First-principles data

Compound & Space group & Case & measured & Functional & Valence band maximum below the vacuum level [eV] \\
\hline
AlB3N2P2 & Cm, #8 & isolated sheet, 1-layer slab & - & HSE06@PBE & 5.9 \\
(010)-oriented In2GaP2As surface & Imm2, #44 & film 12.3 angstroms in thickness & - & HSE06@PBE & 5.3 \\
(11-20)-oriented Cd2SeTe surface & P3m1, #156 & film 6.7 angstroms in thickness & - & GGA-PBEsol & 5.6 \\
(11-20)-oriented LuCuNI surface & P3m1, #156 & film 5.6 angstroms in thickness & - & PBE+D3(BJ) & 3.5 \\
CdTe & - & (10-10)-oriented film, ≈12 Å thick, Te → S substitution at the outermost Te sites & - & GGA-PBEsol & 5.7 \\
(11-20)-oriented ferroelectric LiNbO3 surface & - & film 5.1 angstroms in thickness & - & GGA-PBEsol & 6.4 \\
Bi2Te3 & R-3m, #166 & isolated sheet, 2L & Bi2Te3 (R-3m): ionisation energy 5.3 eV (photoemission threshold) & GGA-PBE & 5.0 \\
(10-10)-oriented wurtzite AlP surface & P63mc, #186 & film 6.7 angstroms in thickness & - & HSE & 6.2 \\
GeO2 & - & (101)-oriented film, approximately 7 Å thick & - & GGA-PBEsol & 7.5 \\
Zn5S3SeTe & Imm2 & (100) surface, 7.9 Å film & - & LDA & 5.2 \\
(001)-oriented LiGaO2 surface & I41/amd, #141 & film 10.7 angstroms in thickness & - & LDA & 5.9 \\
SnGeO4 & - & (001)-oriented film, film thickness ca. 8 Å, Miller indices {101} in the underlying tetragonal lattice, S substitution at the outermost O positions & - & LAK & 6.6 \\